Simulation summary

β-Si3N4(0001) surface with 6.0 NH2 and 6.0 NH groups per nm², surface N atom (bonded to 3 H and Si; donating an H bond to Cl, donating an H bond to N; level with the adsorbate-free surface's top heavy atom) beside reacted HCl (split into Cl (with no bond to the surface) and H (on N)), θ = 0.67 nm⁻²; r²SCAN ΔSCF on r²SCAN+rVV10 geometries (remark: its lab check passed, but had no case like this; other products may be lower); nitrogen 1s ionisation energy referred to the adsorbate-free surface's vacuum level after calibration against a single measured line 404.67 eV; XPS chemical shift of N 1s from the substrate component 4.25 eV; N 1s BE shift from the substrate line (initial-state part only) 3.20 eV; ΔBE_final(N 1s) vs. substrate peak 1.05 eV
(101) surface of α-cristobalite SiO2 with a single-silanol density of 4.9 nm⁻², N atom (in C8H20MoN3; bonded to C and Mo; accepting an H bond from O; one of 2 alike) of the adsorbed product of the step O-Mo(NtBu)2(NMe2)* + NH3 → O-Mo(NtBu)2(NH2)* + HNMe2 (earlier: Mo(NtBu)2(NMe2)2 binds at O-H and loses NMe2 as HNMe2), θ = 0.61 nm⁻²; HSE06 ΔSCF on r²SCAN+rVV10 geometries (remark: its lab check passed, but had no case like this; the product may have lower forms); nitrogen 1s ionisation energy referred to the adsorbate-free surface's vacuum level after calibration against a single measured line 403.09 eV